Task: estimate the DFT (r2SCAN) result for Cl substituting for Ni at the (111) twin boundary in MnP-type NiSi (substituting on the most open Ni site, one solute atom per 1.14 nm²) (remark: not checked against measurements).
Answer: segregation energy relative to a substitutional site in bulk NiSi (negative = favorable segregation) -1.81 eV